Computed values

crystal & symmetry & case & theory & result \\
\hline
Lu-Hf-Os compound LuHf$_7$Os$_8$ & No. 221 & spin-orbit: if heavy & the Boltzmann equation for a metal (on r2SCAN's electron-phonon coupling, with PBEsol's spin-orbit correction) & phonon-limited resistivity at 300 K in r2SCAN, with any correction for spin-orbit coupling 3.48 μΩ cm; phonon-limited resistivity at 300 K along the best direction in r2SCAN, with any correction for spin-orbit coupling 3.48 μΩ cm; ratio of the highest to the lowest resistivity by direction in r2SCAN, with any correction for spin-orbit coupling 1.00; mean free path of electrons at 300 K in r2SCAN, with any correction for spin-orbit coupling 77.0 nm; Drude lifetime of the electrons at 300 K 82.2 fs; resistivity at 300 K of a square wire 8 nm wide in r2SCAN, with any correction for spin-orbit coupling 32.5 μΩ cm \\
Li-La-Zn compound LiLaZn$_{12}$ & No. 226 & spin-orbit: if heavy & phonons alone in r2SCAN, at 300 K & phonon-limited resistivity at 300 K in r2SCAN, with any correction for spin-orbit coupling 21.77 μΩ cm; mean free path of electrons at 300 K in r2SCAN, with any correction for spin-orbit coupling 17.9 nm \\